Computed values

1. the gas-phase reaction In(OtBu)3 + H2O → In(OH)(OtBu)2 + tBuOH: r2SCAN-D4//PBE0-D3(BJ) (remark: not checked against measurements; the saddle lies below the separated products; the reactants first form a complex; the barrier from the reactants' complex may be much higher) one-step activation enthalpy at 298 K relative to the separated reactants -61.2 kJ mol⁻¹
2. HfZrO4 [Pc], Al on Hf's site next to C on O's site, an ordered alloy, in its lowest form at each charge: DD-r2SCAN (remark: not checked against measurements) lowest principal value of the defect elastic dipole, q = +3, Fermi energy at the valence-band maximum (expansion positive) 1.2 eV, intermediate principal component of the defect elastic dipole in charge state +3, Fermi energy at the valence-band maximum, positive for a defect that expands the host 6.2 eV, most positive principal value of the elastic dipole tensor for charge state +3, Fermi level pinned at the VBM (positive for an expansive defect) 10.0 eV
3. Sc5Re2C7 [Cmmm, no. 65], r²SCAN geometry, c < a < b setting: LAK + Boltzmann transport with a constant mean free path (remark: the same calculation in r2SCAN missed its lab check; a component's sign depends on the scattering that is assumed; so anisotropic that a polycrystal's value can lie far from the mean) low-field ordinary Hall constant at 295 K for a field applied along the a direction (positive if hole-like) 5.50 ×10⁻¹⁰ m³/C, ordinary RH at 295 K (H ∥ b, low-field limit, negative if electron-like) -3.77 ×10⁻¹⁰ m³/C, low-field ordinary Hall coefficient RH at 295 K for B ∥ c 13.9 ×10⁻¹⁰ m³/C, direction-averaged initial slope dρ_H/dB of the ordinary Hall resistivity at 295 K (negative if electron-like) 5.20 ×10⁻¹⁰ m³/C
4. reaction Ti(N(CH3)2)3Cp(g) + 2 SiH2Cl2(g) → TiSi2(s) + CpH(g) + 3 CH3NCH2(g) + H2(g) + 4 HCl(g): rev-vdW-DF2 (remark: this method missed its lab check, putting depositions too far uphill) ΔE_rxn (electronic) 7.06 eV, reaction free energy at 200 °C with each gas at 1 bar 2.49 eV, reaction free energy at 300 °C with each gas at 1 bar 1.65 eV, reaction free energy at 400 °C with each gas at 1 bar 0.81 eV
5. amorphous SiO2 with 4.1 OH/nm², reaction O-H* + Mo(NtBu)2(NMe2)2 → O-Mo(NtBu)2(NMe2)* + HNMe2 (Mo(NtBu)2(NMe2)2 = bis(tert-butylimido)bis(dimethylamido)molybdenum) at a full inhibitor layer of bis(dimethylamino)dimethylsilane (bound by SiMe2(NMe2)2 + H* → SiC4H12N* + C2H7N; 2.1 per nm²), in-plane cell area 1.45 nm², pressure of the gas 10 Pa: transition-state theory on ωB97M-V//r2SCAN+rVV10 (remark: not checked against measurements; from a constrained structure, not a true saddle; one patch of a glass that a learned potential made; the slab has a lower form; with estimated vibrations) Arrhenius activation energy for reaction from the adsorbed state (250 °C) 0.68 eV, log10 of the forward rate constant from the adsorbed state (s⁻¹) at 250 °C 1.2, common logarithm of the rate coefficient for the reverse process (per second) at 250 °C 6.4, log10 of the reaction probability at 250 °C -10.9
6. breaking of the Ta-O bond in a cluster model of Ta2O5, TaO(OH)2-OTaO(OH)2, by aqueous H2O2 along a pathway that preserves the latter's O-O bond, extra explicit waters: 3, etchant: 1 M, path: new group binds to the metal first: ωB97M-V/SMD//B3LYP-D4 (remark: this method missed its lab check; includes the metal's uptake of water; the metal may hold too few waters; forms with a further bridge, which can be much lower, were left out) ΔE_elec of the reactant complex vs. separated reactants -130.3 kJ mol⁻¹, electronic energy of TS1 (Ta–O bond formation) relative to the isolated reactants -109.7 kJ mol⁻¹, ΔE_elec(separated reactants → IM1, bond unbroken, new metal-bound group other than H2O) -128.9 kJ mol⁻¹, electronic energy of TS2 (H transfer) relative to the separated reactants -123.2 kJ mol⁻¹, electronic energy of the second intermediate (bond intact, new non-water ligand on the metal) relative to separated reactants -139.5 kJ mol⁻¹, electronic energy of the third transition state relative to the separated reactants (Ta-O forms and H transfer) -117.9 kJ/mol
7. the aqueous cleavage of the Si-N bond of Si(OH)3-NHSi(CH3)3 (a cluster model of SiCN) by acid hydrolysis with H3O⁺, 3 further explicit waters, etchant at 1 mol/L, associative path: ωB97M-V/C-PCM//B3LYP-D4 (remark: this method missed its lab check; the vibrations don't confirm a saddle) free energy of the Si–O bond-forming transition state TS1 relative to the isolated reactants at 25 °C 16.2 kJ mol⁻¹
8. amorphous GaZnO_x (Ga/Zn = 1/5), Ga atom (bonded to 4 O; 3.27 Å from the defect) at interstitial H (charge -1; as H on metal; nearest metals Zn at 1.6 Å, Zn at 1.8 Å, Zn at 2.6 Å, Ga at 2.9 Å and Zn at 3.2 Å): HSE06 on r2SCAN geometries (remark: such values missed their lab check; a learned potential made the glass; usually not the lowest form at this charge) ⁷¹Ga C_Q -21.4 MHz
9. amorphous Ga-Zn oxide (Ga:Zn = 1:1), Zn atom (bonded to 4 O at 1.87 to 1.97 Å), defect-free, quenched sample 1: r2SCAN with semicore states (remark: such values missed their lab check; a learned potential made the glass) ⁶⁷Zn quadrupolar coupling constant C_Q -19.6 MHz
10. gas-phase dissociative ionization e⁻ + MnMe(CO)3 → MnMe(CO)2⁺ + CO + 2 e⁻: ωB97M-V//ωB97X-D3(BJ) (remark: not checked against measurements; far from the other functionals; a ground state's spin is unsure) 0 K thermochemical limit for the reaction 6.96 eV
11. ruthenium metal [P6_3/mmc, no. 194], Cl–vacancy complex, vacancy creation plus Cl insertion from a Cl2 gas reservoir, Cl–Ru coordination number 9: r2SCAN+rVV10 on rescaled r2SCAN geometries (remark: not checked against measurements) solution energy E_sol excluding zero-point energy 3.52 eV, ZPE-corrected solution energy (ZPE from r2SCAN) 3.55 eV
12. Ga-doped monoclinic Hf0.5Zr0.5O2 (P21/c) with Ga on 6.25% of cation sites and charge-compensating vacancies on 1.56% of O sites, polar-phase (001) in-plane lattice, ε∥ = -2%, this phase in its lowest-energy epitaxial orientation, single quasirandom Hf15Zr15Ga2O63 supercell: r2SCAN+rVV10 mean Bader charge on Ga atoms 2.00 e, mean Bader charge on Hf atoms 2.71 e, mean Bader charge on Zr atoms 2.67 e, mean Bader charge on O atoms -1.35 e
13. 4H-SiC [P63mc], interstitial Mo, 4H polytype, neutral, averaged over directions: HSE06 (partly with r2SCAN force constants) + T-matrix and Boltzmann transport (remark: the same calculation in r2SCAN missed its lab check; from a small supercell, whose images affect the defect strongly) lattice contribution to the thermal conductivity at 300 K with 1 × 10¹⁷ defects per cm³ 469 W/m-K, phonon heat conductivity for 1 × 10¹⁸ defects per cubic centimetre at 300 K 448 W/m-K, phononic thermal conductivity at 300 K with 1 × 10¹⁹ defects per cubic centimetre 334 W/m-K, kph (300 K, defect conc. 1e20 cm⁻³) 153 W/m-K
14. bare Pt(111) slab, reaction Hf(OtBu)4 → C16H35HfO4* + H* (by C-H scission; Hf(OtBu)4 = tetrakis(tert-butoxo)hafnium), surface cell area 1.67 nm²: r2SCAN+rVV10 (remark: not checked against measurements; its electronic state is in doubt) energy change of reaction from isolated reactants to adsorbed products -2.94 eV
15. gas-phase dissociative electron attachment e⁻ + SiCl4(NHMe2) → SiCl3(NHMe2)⁻ (as loosely held pieces) + Cl: B2GP-PLYP-D3(BJ)//ωB97X-D3(BJ) (remark: not checked against measurements) 0 K thermochemical limit for the reaction 1.48 eV
16. two-atom system of uncharged F and Cl in free space, lowest state identified, spin-unrestricted SCF: scalar-relativistic ωB97M-V (remark: unlike r2SCAN's) difference between the numbers of majority- and minority-spin electrons at 0.15 Å 0.00, difference between the numbers of majority- and minority-spin electrons at 0.2 Å 0.00, difference between the numbers of majority- and minority-spin electrons at 0.25 Å 0.00, difference between the numbers of majority- and minority-spin electrons at 0.3 Å 0.00, difference between the numbers of majority- and minority-spin electrons at 0.35 Å 0.00